Formula, Symmetry, Case, Method, Remark, Surface formation energy [J/m2], lab value
rhombohedral AlZr6O, R-3, (3-2-12) surface, r2SCAN meta-GGA, -, 1.60, -
tetragonal Zn2Pd2Sr, I4/mmm, (1 1 4) surface, r2SCAN meta-GGA, -, 0.91, -
rhombohedral Sc5Li3O8, R-3m, (01-12) surface, r2SCAN meta-GGA, -, 1.04, -
trigonal ordered Al2CSe0.5S0.5, P3m1, (0001) surface, r2SCAN meta-GGA, -, 0.03, -
Cs2GeF6, Fm-3m, (551) surface, r2SCAN meta-GGA, -, 0.17, -
tetragonal V8N, P42/mnm, (1 1 1) surface, r2SCAN meta-GGA, -, 2.98, -
CoSn2, I4/mcm, (112) surface, r2SCAN meta-GGA, -, 0.71, -
ZnSiBi2, I-42d, (211) surface, r2SCAN+rVV10, -, 0.64, -
cubic HgRb2AsBr6, Fm-3m, (2 1 0) surface, r2SCAN+rVV10, perhaps lowered by a distortion, 0.14, -
monoclinic Er3Ca2Te6, C2/m, (1 3 1) surface, r2SCAN+rVV10, -, 0.52, -
monoclinic ordered Sr0.2Ca0.8O, C2/m, (3 1 -2) surface, r2SCAN meta-GGA, -, 0.73, -
BaAuZn2Ge, I4mm, (112) surface, r2SCAN meta-GGA, -, 0.75, -
rhombohedral Pd2Ta3, R-3m, (01-12) surface, r2SCAN+rVV10, -, 2.35, -
SrPtSi, P213, (110) surface, r2SCAN meta-GGA, -, 1.10, -
cubic PtBaSi, P213, (2 0 1) surface, r2SCAN meta-GGA, -, 1.00, -
tetragonal Al2MgSiN4, I-42m, (1 1 0) surface, r2SCAN meta-GGA, -, 2.37, -
RuAl3, P42/mnm, (110) surface, r2SCAN meta-GGA, -, 1.80, -
monoclinic B2F4, P21/c, (1 1 -2) surface, r2SCAN+rVV10, -, 0.16, -
orthorhombic AlY2Ge3, Pnma, (1 0 1) surface, GGA-PBEsol, -, 1.00, -
monoclinic SnGa2Fe8, C2/m, (2 0 1) surface, r2SCAN meta-GGA, -, 1.62, -
tetragonal V5Ge3, I4/mcm, (1 1 0) surface, r2SCAN meta-GGA, -, 2.00, -
cubic Co, Fm-3m, (1 1 0) surface, r2SCAN meta-GGA, -, 2.75, Co (Fm-3m): mean surface energy 1.95 J/m² (solid at melting point)
triclinic AlCu5Pt4, P-1, (2 0 1) surface, r2SCAN meta-GGA, -, 1.66, -
orthorhombic GaSr2, Pnma, (0 1 1) surface, r2SCAN+rVV10, -, 0.65, -